When Ru2PtNiAl4 [R-3m] is calculated with DFT-PBEsol (remark: without LO-TO splitting), the highest phonon wavenumber at q = 0 (without LO–TO splitting) is 354 cm^-1. When CaZnP [C2/m] is calculated with PET-OMat-S (machine-learned potential) (remark: without LO-TO splitting), the highest phonon wavenumber at q = 0 (without LO–TO splitting) is 263 cm^-1. When Pt5NiCu6 [Immm] is calculated with DFT-PBEsol (remark: without LO-TO splitting), the highest phonon wavenumber at q = 0 (without LO–TO splitting) is 246 cm^-1. We ran DFT-PBEsol on NiAu5In4 [C2/m] (remark: without LO-TO splitting) and found that its highest phonon wavenumber at q = 0 (without LO–TO splitting) is 202 cm^-1. We ran SevenNet-l3i5 (machine-learned potential) on CsY2TlSe4 [P-6m2] (remark: without LO-TO splitting) and found that its highest phonon wavenumber at q = 0 (without LO–TO splitting) is 205 cm^-1. We ran rVV10 on ordered Hf0.75Zr0.25S0.5Se1.5 [Pm] (remark: without LO-TO splitting) and found that its highest phonon wavenumber at q = 0 (without LO–TO splitting) is 289 cm^-1. When ordered Sn0.25Ge0.75Se0.75Te0.25 [Cm] is calculated with DFT-PBEsol (remark: without LO-TO splitting), the highest phonon wavenumber at q = 0 (without LO–TO splitting) is 184 cm^-1. When YV2Al4 [I4/mmm] is calculated with PET-OMat-S (machine-learned potential) (remark: without LO-TO splitting), the highest phonon wavenumber at q = 0 (without LO–TO splitting) is 338 cm^-1. We ran CHGNet 0.3.0+D3(BJ) (machine-learned potential) on Rb2VF2Cl4 [C2/m] (remark: without LO-TO splitting) and found that its highest phonon wavenumber at q = 0 (without LO–TO splitting) is 586 cm^-1. We ran DFT-PBEsol on SrB2C2 [I4/mcm] (remark: without LO-TO splitting) and found that its highest phonon wavenumber at q = 0 (without LO–TO splitting) is 1259 cm^-1. When Ir2CoZn [R3m] is calculated with DFT-r2SCAN (remark: without LO-TO splitting), the highest phonon wavenumber at q = 0 (without LO–TO splitting) is 278 cm^-1. When PdAu3Al [C2/m] is calculated with DFT-PBEsol (remark: without LO-TO splitting), the highest phonon wavenumber at q = 0 (without LO–TO splitting) is 304 cm^-1. We ran DFT-PBEsol on ZrCr2Al4 [I4/mmm] (remark: without LO-TO splitting) and found that its highest phonon wavenumber at q = 0 (without LO–TO splitting) is 414 cm^-1. When PbSn4SeTe4 [I4/mmm] is calculated with SevenNet-0 (machine-learned potential) (remark: without LO-TO splitting), the highest phonon wavenumber at q = 0 (without LO–TO splitting) is 117 cm^-1. When RhCu4Al5 [P4/m] is calculated with PET-MAD-S 1.6 (machine-learned potential) (remark: without LO-TO splitting), the highest phonon wavenumber at q = 0 (without LO–TO splitting) is 351 cm^-1. We ran DFT-PBEsol on CaLaAuZn [F-43m] (remark: without LO-TO splitting) and found that its highest phonon wavenumber at q = 0 (without LO–TO splitting) is 173 cm^-1. When MgTaRuIr [F-43m] is calculated with DFT-PBEsol (remark: without LO-TO splitting), the highest phonon wavenumber at q = 0 (without LO–TO splitting) is 335 cm^-1. When NaAlSe2 [C2/m] is calculated with DFT-PBEsol (remark: without LO-TO splitting), the highest phonon wavenumber at q = 0 (without LO–TO splitting) is 428 cm^-1. We ran PET-OMat-S (machine-learned potential) on SrMgAgAl2 [Imm2] (remark: without LO-TO splitting) and found that its highest phonon wavenumber at q = 0 (without LO–TO splitting) is 273 cm^-1. When K2SCl6 [C2/m] is calculated with DFT-PBEsol (remark: without LO-TO splitting), the highest phonon wavenumber at q = 0 (without LO–TO splitting) is 357 cm^-1. We ran PET-MAD-S 1.6 (machine-learned potential) on SrInP [Pnma] (remark: without LO-TO splitting) and found that its highest phonon wavenumber at q = 0 (without LO–TO splitting) is 319 cm^-1. When Ta2Pt3S2Se8 [C2/m] is calculated with rVV10 (remark: without LO-TO splitting), the highest phonon wavenumber at q = 0 (without LO–TO splitting) is 303 cm^-1. We ran DFT-PBEsol on Au3Cu2Ge [P4/mmm] (remark: without LO-TO splitting) and found that its highest phonon wavenumber at q = 0 (without LO–TO splitting) is 179 cm^-1. When RhIn2 [Fm-3m] is calculated with PET-MAD-S 1.6 (machine-learned potential) (remark: without LO-TO splitting), the highest phonon wavenumber at q = 0 (without LO–TO splitting) is 160 cm^-1. When BaSrPtO3 [C2/m] is calculated with MACE-MPA-0 (machine-learned potential) (remark: without LO-TO splitting), the highest phonon wavenumber at q = 0 (without LO–TO splitting) is 496 cm^-1. We ran DFT-PBEsol on Y2FeGa6 [Fm-3m] (remark: without LO-TO splitting) and found that its highest phonon wavenumber at q = 0 (without LO–TO splitting) is 268 cm^-1. We ran SevenNet-l3i5 (machine-learned potential) on Pd2CuIn4 [R-3m] (remark: without LO-TO splitting) and found that its highest phonon wavenumber at q = 0 (without LO–TO splitting) is 206 cm^-1. We ran DFT-PBEsol on HfMn4P2 [P42/mnm] (remark: without LO-TO splitting) and found that its highest phonon wavenumber at q = 0 (without LO–TO splitting) is 486 cm^-1. When LaPd2Ga [R-3m] is calculated with DFT-PBEsol (remark: without LO-TO splitting), the highest phonon wavenumber at q = 0 (without LO–TO splitting) is 197 cm^-1. When ordered Cs0.5Li0.5I [P4/nmm] is calculated with PBEsol+SOC (remark: without LO-TO splitting), the highest phonon wavenumber at q = 0 (without LO–TO splitting) is 326 cm^-1. We ran DFT-PBEsol on HfZrN2 [Pmmn] (remark: without LO-TO splitting) and found that its highest phonon wavenumber at q = 0 (without LO–TO splitting) is 651 cm^-1. We ran DFT-PBEsol on CuIn4 [P4/nbm] (remark: without LO-TO splitting) and found that its highest phonon wavenumber at q = 0 (without LO–TO splitting) is 161 cm^-1.